Task: estimate the isotropic Eliashberg theory in PBEsol result for Th2Ag [I4/mcm].
Answer: T_c (isotropic Migdal–Eliashberg) 3.1 K
In experiments on Th2Ag (I4/mcm), the superconducting temperature is 2.26 K.

Task: estimate the optB86b-vdW result for MgAl2Te4 [R-3m].
Answer: formation enthalpy -0.54 eV atom⁻¹

Q: What does r2SCAN give for cubic URu3B [Pm-3m]?
A: The mean atomic volume is 14.4 Å³/atom.

Task: estimate the r2SCAN+D4 result for RhTe3 [Pmma].
Answer: mean atomic volume 27.4 Å³/atom

Q: What does HSE06 give for orthorhombic GeIBr [Pnma]?
A: The computed E_g (direct) is 2.84 eV.

Q: What does r2SCAN give for Sr6MgH12Br2 [P-3]?
A: The static dielectric constant κ is 9.7.

Task: estimate the r2SCAN result for LuPd2CdSb2 [P-4m2].
Answer: formation enthalpy -0.74 eV atom⁻¹

Q: What does r2SCAN+rVV10 give for Li5Ca4MgAs5 [R3m]?
A: The formation enthalpy is -1.15 eV atom⁻¹.

Q: What does r2SCAN+rVV10 give for trigonal Y3C2 [P-3m1]?
A: The mean absorption cross section per unit volume of a small sphere in water at wavelengths from 700 to 1350 nm is 5.5 μm² per μm³ and the mean absorption cross section per unit volume of a small sphere in water at wavelengths from 400 to 700 nm is 16.6 μm² per μm³.

Q: What does DD-r2SCANH with spin-orbit coupling give for tetragonal zircon BiVO4 [I4_1/amd]?
A: The computed bandgap energy is 3.95 eV.

Task: estimate the DD-r2SCANH with spin-orbit coupling result for orthorhombic TeO2 [P2_12_12_1].
Answer: excess of the smallest direct bandgap over the fundamental bandgap at the DD-r2SCANH level 0.16 eV

Q: What does r2SCAN give for monoclinic Ba8CdGe3 [Pm]?
A: The largest site-resolved magnetic moment is 0.26 μB, the saturation magnetisation μ_0M_s is 0.00 T, the absolute DOS spin polarization at E_F is 0.0 % and the min(E_non-FM) − E_FM is -26 meV per magnetic atom.

Q: What does r2SCAN give for InOI [Pmmn]?
A: The effective hole mass m_h* along the direction of largest mass is 43.71 m₀, the energy separation between the highest and second-highest valence bands at the VBM k-point is 0.17 eV, the smallest splitting between the lowest and next conduction bands near the conduction band minimum is 2.09 eV, the minimum energy spacing between the highest and second-highest valence bands near the band edge is 0.00 eV and the average in-plane hole effective mass (r2SCAN) is 0.67 m₀.

Task: estimate the r2SCAN+rVV10 result for Ag2CdI4 [I-4].
Answer: volumetric mass density 5.45 g cm⁻³, energy relative to the most stable decomposition products 18 meV per atom and cohesive energy 2.37 eV atom⁻¹

Task: estimate the PBEsol result for cubic CaGa7 [Fm-3m].
Answer: magnetization M 0.00 μB/atom

Q: What does rev-vdW-DF2 give for orthorhombic TaWS4 [Pmm2]?
A: The formation enthalpy is -0.97 eV atom⁻¹.